Simulation summary

Crystal & Symmetry & Method & Remark & Result & measured \\
\hline
TlIrGe(001) surface & P4/nmm & r2SCAN+rVV10 & - & WF 3.9 eV & - \\
ZrHoSb & I4/mmm & r2SCAN+rVV10 & 4f levels left out & theoretical electronic band gap 0.0 eV & - \\
ordered HgIn₀.₇₅Ga₁.₂₅S₄ & I4̄ & HSE06 & - & theoretical minimum direct energy gap 2.44 eV & - \\
Ni₂HoP₂(103) surface & I4/mmm & r2SCAN & - & r2SCAN molecular adsorption energy of H₂ -0.19 eV & - \\
⅔ CN + ⅓ Cl on the Si face of 3C-SiC(111) & - & PBEsol & - & grafting energy (ΔE_graft) -0.000124 eV per site & - \\
IrNaS₂ & R3̄m & r2SCAN+rVV10 & - & formation energy per atom -0.8 eV/atom & - \\
Al-doped 4H-SiC (10^20.5 cm⁻³) grown at 2200 °C with an anion share of 1 & - & our DFT code (r2SCAN) & - & base-10 logarithm of the hole concentration per cm³ 20.50; acceptor energy level 0.160 eV; thermodynamic supersaturation -0.153 eV & - \\
BiEu₂O₂ & I4/mmm & r2SCAN & - & mean atomic volume 23 A^3/atom & - \\
brannerite-type V₂MgO₆(201̄) surface & - & r2SCAN & - & surface energy 0.8 J/m² & - \\
WS2, doped with 10^19.7 cm⁻³ Nb, grown at 900 °C with anion share 0 & - & VASP (PBEsol with hybrid band edges) & - & base-10 logarithm of the hole concentration per cm³ 18.52; acceptor energy level 0.186 eV; solid solubility as log10(atoms/cm³) 19.92; thermodynamic supersaturation -0.0920 eV & - \\
AlScMgO₄ & R3m & r2SCAN & - & total magnetic moment per atom 0.0 Bohr magnetons per atom & - \\
K₂SiF₆ & P3̄m1 & r2SCAN & - & volumetric mass density 3.06 g/cm^3; formation energy ΔEcp relative to the most competing phases -71 meV/atom; atomization energy per atom 4.71 eV/atom & K2SiF6 (hieratite, Fm-3m): density = 2.719 g/cm³ (from X-ray cell) \\